## ScW2Mo (space group F-43m)
r²SCAN results
shear modulus of elasticity: 74 GPa
tensile modulus: 199 GPa

## sodium terbium sulfide (NaTbS2) (space group Fd-3m)
r²SCAN results
shear modulus of elasticity: 35 GPa
tensile modulus: 86 GPa

## FeTi6GeO16 (space group Pmmn)
r2SCAN+U results
V/N: 10.3 Å³ per atom

## GdAl23Ge6O48 (space group Pm)
r²SCAN results
bulk modulus K: 191 GPa

## intermetallic Mn2Fe3Ga3 (space group Pmmm)
r²SCAN results
mass per unit volume: 7.80 g/cc
decomposition energy (negative if stable): 48 meV atom⁻¹
atomization energy per atom: 3.75 eV atom⁻¹
Fermi-level density of states: 0.52 per eV per atom

## A15 Nb3Ge, (111) facet
r2SCAN+rVV10 results
γ_surf: 2.32 J m⁻²

## strontium oxide (SrO) (space group P4/mnc)
HSE results
calculated band-gap energy: 3.96 eV
expt.: SrO (Fm-3m): band gap 6.0 eV

## mercury zinc tin phosphide (HgZnSn2P4) (space group I-4)
HSE results
formation enthalpy: -0.14 eV atom⁻¹